PBE+D3(BJ) gives a neutral Cu interstitial defect in trigonal HfSSe (P3m1) (36 atoms per supercell, pure elements as reference) a defect formation enthalpy ΔH_f of 0.39 eV.
DFT-PBE predicts that a neutral vacant Sc site in trigonal Sc2Ge2Te5 (P-3m1) (36 atoms per supercell, pure elements as reference) (remark: doubtful: it includes the strain energy of another functional's geometry) has a defect formation enthalpy ΔH_f of 4.12 eV.
SCAN predicts that the neutral Cd self-interstitial in cubic Cd3Ca (Pm-3m) (Cd-rich case, periodic cell with 32 atoms) (remark: doubtful: it includes the strain energy of another functional's geometry) has a defect formation enthalpy ΔH_f of -1.87 eV.
optB88-vdW predicts that a neutral vacant C site in orthorhombic Nb2TaCN2 (Immm) (30 atoms per supercell, pure elements as reference) (remark: doubtful: it includes the strain energy of another functional's geometry) has a defect formation enthalpy ΔH_f of 0.38 eV.